Q: What does HSE06 give for a (010) film of Hf2S3 (about 11 Å thick, with Se for the outermost S)?
A: The E_vac − EF is 4.0 eV.

Q: What does PET-OMat-S (machine-learned potential) give for the (112̄0) surface of Ge1 N1 Ti2 [R3̄m, No. 166] (4.5 Å film)?
A: The surface energy σ is 1.7 J/m^2.

Task: estimate the B3LYP result for the In(Al) defect (next to 1 As and 3 P) in Al3 As1 B2 P4 [Cm, No. 8] (1 in 21).
Answer: calculated largest gap near EF 1.997 eV and calculated E_LUMO − E_HOMO 1.997 eV

Q: What does WC give for the (001) surface of thulium antimonide [Fm3̄m, No. 225] (12.2 Å film)?
A: The density of states N(E) averaged over approximately EF ± 0.2 eV is 8.657 states/eV per atom, the spin polarisation near the Fermi level is -91.26 % and the maximum local spin moment is 1.448 μ_B.